Computed values

We ran DFT-r2SCAN on CaNi2 (I41/amd) and found that its net spin moment is 0.2 μB per atom.
When Cu$_3$PdSbSe$_5$ (#19) is calculated with r2SCAN+rVV10, the density ρ is 5.98 g cm⁻³, the energy relative to competing phases is 91 meV atom⁻¹, the E$_{coh}$ per atom is 3.49 eV atom⁻¹ and the DOS at E$_F$ is 0.36 per eV per atom.